| formula | theory | remark | hopping barrier in the direction with the second-lowest diffusion barrier [eV] |
|---|---|---|---|
| isolated O adatom on the bare GaN(10$\bar{1}$0) surface | r²SCAN+rVV10 | this method missed its lab check on barriers; the search for paths was incomplete | 1.266 |
| a single Ir adatom on Si(100)-(2×1), with one Cl on each dimer atom | rev-vdW-DF2 | the same calculation in r2SCAN+rVV10 missed its lab check on barriers; the adatom is metastable, as it's lower once it enters or rearranges the surface; it may sink or react before it hops; it lies within the top layers, so is no ordinary adatom | 1.620 |